First-principles data

| compound | space group | functional | remark | result |
|---|---|---|---|---|
| CuPt-ordered Ga₀.₅Al₀.₅As | R3m | r2SCAN | signs depend on the cell's orientation | electrooptic constant r22 1.46 pm/V; electrooptic constant r33 -1.40 pm/V; electrooptic constant r13 1.12 pm/V; electrooptic constant r51 1.03 pm/V |
| CaAg2SiSe4 | I222 | r2SCAN and r2SCAN+rVV10 | signs depend on the cell's orientation | electrooptic constant r63 2.09 pm/V; electrooptic constant r41 2.02 pm/V; electrooptic constant r52 1.18 pm/V |